Computed values

## reduced-density amorphous InGaZnO₄ (ρ = 5.24 g cm⁻³), Zn atom (neighbours O at 1.88, 1.92, 2.03 and 2.16 Å; nearest metal In at 3.09 Å; 3.86 Å from the defect) at an O vacancy (charge +2; the missing O was bonded to 3 In and 1 Zn; nearest metals In at 2.4 Å, In at 2.6 Å, Zn at 2.8 Å, In at 3.2 Å and Zn at 3.3 Å)
DFT-r2SCAN results
remark: such values missed their lab check; a learned potential made the glass; includes a lasting rearrangement of the glass; the sign means little, as η is near 1
⁶⁷Zn quadrupole coupling constant (C_Q): 30.0 MHz
EFG asymmetry parameter η: 0.98